First-principles data

near-interface N vacancy in Si3N4/Si(111), a-Si3N4 side, 4.5 Å from interface 1, site with 3 Si nearest neighbors by hybrid DFT (HSE06) (remark: one site in one model; shallow levels aren't counted) => thermodynamically stable charge state with the Fermi level at the Si valence band maximum 1 e, stable defect charge at the n-type limit of the Si gap (EF = E_CBM) -1 e
a Si vacancy near the interface of nitrided SiO2 on Si(110), 8.4 Å into the Si from interface 1, at a site bonded to 4 Si by hybrid DFT (HSE06) (remark: one site in one model; shallow levels aren't counted) => thermodynamically stable charge state with the Fermi level at the Si valence band maximum 1 e, stable defect charge at the n-type limit of the Si gap (EF = E_CBM) -2 e